Calculated properties

When HfZrNb₂N₄ (Pmc2₁, No. 26) ((2,2) superlattice) is calculated with PET-OMat-S (machine-learned potential), the formation energy is -1.41 eV per atom.